Computed values

| formula | symmetry | system | theory | remark | result |
|---|---|---|---|---|---|
| orthorhombic calcium iridium oxide (CaIrO3) | Cmcm, no. 63 | point defect Sb_{Ir}, 1 in 6 | SG4 | - | density of states within about 0.4 eV of the Fermi level 0.436 states/eV per atom |
| MgNi2Al | Fm-3m | neutral Ni-on-Al antisite, 32-atom cell | PBEsol | - | density of states within about 0.4 eV of the Fermi level 0.603 states/eV per atom |
| MgHf2Pd9 | P4/mmm | neutral Pd-on-Hf antisite, 24-atom cell | SCAN+rVV10 | - | density of states within about 0.4 eV of the Fermi level 0.745 states/eV per atom |
| tetragonal intermetallic La2Ag4InGa3 | P-4m2, no. 115 | - | PBEsol | - | density of states within about 0.4 eV of the Fermi level 0.592 states/eV per atom |
| orthorhombic Cd4PbSeTe4 | Fmmm, no. 69 | - | PBEsol | - | density of states within about 0.4 eV of the Fermi level 0.350 states/eV per atom |
| orthorhombic intermetallic HfRhZn2 | Cmm2, no. 35 | - | PBEsol | - | density of states within about 0.4 eV of the Fermi level 0.578 states/eV per atom; shear modulus (Hill average) 43.39 GPa; Young's modulus (Hill average) 117.5 GPa; Poisson's ratio (Hill average) 0.353; longitudinal speed of sound in a polycrystal 4.156 km/s; transverse speed of sound in a polycrystal 1.979 km/s |
| orthorhombic zirconium cobalt silicide (ZrCoSi) | Pnma, no. 62 | - | PBEsol | - | density of states within about 0.4 eV of the Fermi level 0.713 states/eV per atom |
| orthorhombic intermetallic La5Ga2 | Ibam, no. 72 | - | HSE06 | - | density of states within about 0.4 eV of the Fermi level 0.882 states/eV per atom |
| monoclinic intermetallic WMo8Pt3 | P2/m, no. 10 | point defect V_{Mo}[0] (site 1 of 5), 24-atom cell | HSE06 | - | density of states within about 0.4 eV of the Fermi level 0.686 states/eV per atom |
| tetragonal intermetallic LaScTiIr2 | I-4m2, no. 119 | point defect Zr_{Sc}, 1 in 5 | PBEsol | doubtful: the average over energy may be far from the value at the Fermi level itself, and can even change the other way | density of states within about 0.4 eV of the Fermi level 0.894 states/eV per atom |
| orthorhombic intermetallic Ti2TaAl3 | Cmmm, no. 65 | point defect V_{Al}[0] (next to 4 Al, 4 Ta and 4 Ti), 36-atom cell | r2SCAN+D3(BJ) | - | density of states within about 0.4 eV of the Fermi level 0.652 states/eV per atom |
| Hf2Ti2GeSi7 | C2 | Zn substituting for Ge, 1 in 4 | rev-vdW-DF2 | - | density of states within about 0.4 eV of the Fermi level 0.381 states/eV per atom |
| tetragonal intermetallic Co5Pd3 | I4/mmm, no. 139 | point defect Zn_{Co} (next to 8 Co and 4 Pd), 1 in 20 | r2SCAN | - | density of states within about 0.4 eV of the Fermi level 0.867 states/eV per atom; spin polarisation near the Fermi level -69.83 %; net spin moment of the cell 40.44 μB; largest spin moment on one atom 2.051 μB |
| hexagonal Br3Cl3V2 | P-62m, no. 189 | - | LDA | - | density of states within about 0.4 eV of the Fermi level 0.669 states/eV per atom; spin polarisation near the Fermi level 74.13 %; largest spin moment on one atom 1.752 μB |
| tetragonal intermetallic LaRhNiGa2 | P4/nmm, no. 129 | point defect V_{Ga}[0] (5-fold site), 30-atom cell | r2SCAN | - | density of states within about 0.4 eV of the Fermi level 0.549 states/eV per atom |
| La3TiBi5 | P63/mcm | Sc substituting for La, 1 in 12 | PBEsol | doubtful | density of states within about 0.4 eV of the Fermi level 0.453 states/eV per atom |
| Ti3AlCN | P-3m1 | neutral N vacancy, 48-atom cell | r2SCAN | - | density of states within about 0.4 eV of the Fermi level 0.412 states/eV per atom |
| cubic CN3Nb3Ti | Pm-3m, no. 221 | point defect P_{C}, 1 in 4 | PBEsol | - | density of states within about 0.4 eV of the Fermi level 0.418 states/eV per atom |
| trigonal NbS3SeW | P3m1, no. 156 | point defect V_{Se}[0] (site 1 of 2), 48-atom cell | r2SCAN | doubtful: the cells may differ in a second way, such as a distortion that only some of them made, so their differences needn't come from the stated change | density of states within about 0.4 eV of the Fermi level 0.390 states/eV per atom |
| rhombohedral Hf2PSe2 | R-3m, no. 166 | point defect Zr_{Hf}, 1 in 14 | r2SCAN | - | density of states within about 0.4 eV of the Fermi level 0.278 states/eV per atom |
| orthorhombic AlIn2PtSn2Sr3 | Amm2, no. 38 | - | r2SCAN | - | density of states within about 0.4 eV of the Fermi level 0.416 states/eV per atom; energy of mixing from Sr3PtIn3Sn2 and Sr3PtAl3Sn2 in the P-62m structure -0.440 meV/atom |
| monoclinic As2Sc3Se | C2/c, no. 15 | - | vdW-DF-cx | - | density of states within about 0.4 eV of the Fermi level 0.350 states/eV per atom |
| EuZnCuGa2 | I212121 | - | PBEsol | - | density of states within about 0.4 eV of the Fermi level 1.647 states/eV per atom; spin polarisation near the Fermi level 73.59 %; largest spin moment on one atom 6.695 μB |
| monoclinic calcium yttrium hafnium arsenide (CaY2HfAs4) | P2/m, no. 10 | point defect V_{As}[0] (next to 2 Ca, 1 Hf and 3 Y), 32-atom cell | PBEsol | - | density of states within about 0.4 eV of the Fermi level 0.246 states/eV per atom |